Simulation summary

According to optPBE-vdW, orthorhombic Al4CuRu3 (Pmmm) has a density of states within about 0.4 eV of the Fermi level of 0.312 states/eV per atom.

At the HSE06 level, a neutral Al vacancy (site 4 of 4) in Sc3HfAl8 (Cm) (36-atom cell) shows a density of states within about 0.4 eV of the Fermi level of 0.449 states/eV per atom.

At the PBEsol level, Pb_Ge in tetragonal Hf2Ge (I4/mcm) (1/8 substitution) shows a density of states within about 0.4 eV of the Fermi level of 0.450 states/eV per atom.

At the r2SCAN level, In substituting for Sn (site 1 of 4) in Au3CuSn4 (P-3m1) (1 in 24) shows a density of states within about 0.4 eV of the Fermi level of 0.335 states/eV per atom.

According to GAM, a neutral Ti vacancy (site 1 of 2) in Ti3WSi8 (C222) (24-atom cell) has a density of states within about 0.4 eV of the Fermi level of 0.312 states/eV per atom.

According to vdW-DF2, Va_Ru⁰ (next to 12 Mn, 3 Nb and 1 Ru) in trigonal Ru3Mn8Nb (P3m1) (periodic cell with 36 atoms) has a density of states within about 0.4 eV of the Fermi level of 1.207 states/eV per atom.

According to r2SCAN, orthorhombic Al16WPd7 (Fmmm) (closely spaced impurity pair) has a density of states within about 0.4 eV of the Fermi level of 0.367 states/eV per atom.

According to SOGGA, a neutral O vacancy (5-fold site) in LaCuO3 (Imma) (40-atom cell) has a density of states within about 0.4 eV of the Fermi level of 0.258 states/eV per atom.